Crystal, Symmetry, System, Theory, B_0 [GPa]
ZnSnO3, R32, -, rigid-ion Morse (force field), 160
Zr2WTiSi4, Pm, -, SevenNet-l3i5 (machine-learned potential), 161
MgZn4Se2Te3, I-4m2, -, PET-MAD-S 1.6 (machine-learned potential), 49
Co2MoVAs4, P-6m2, -, PET-OMat-S (machine-learned potential), 143
TlGaP2, R3m, -, MACE-MPA-0 (machine-learned potential), 66
Ti3V3C2N4, C2/m, -, GFN1-xTB (tight binding), 229
Cu3In2ScO6, P-3m1, -, MACE-MPA-0 (machine-learned potential), 117
fluorite-type PtAl2, Fm-3m, using the PtGa2 cell parameters, r2SCAN meta-GGA, 133